Calculated properties

Task: estimate the SevenNet-l3i5 (machine-learned potential) result for Ge$_3$Si$_3$C$_4$ in R3m, rhombohedral.
Answer: G$_{Hill}$ 37.94 GPa, Young's modulus (Voigt–Reuss–Hill average) 102.9 GPa, elastic stiffness constant C$_{11}$ 235.8 GPa, elastic stiffness constant C$_{12}$ 101.8 GPa, elastic stiffness constant C$_{13}$ 60.80 GPa and elastic stiffness constant C$_{33}$ 176.2 GPa

Task: estimate the vdW-DF-cx result for LaAg3Al2 in P6/mmm.
Answer: heat of formation -0.27 eV/atom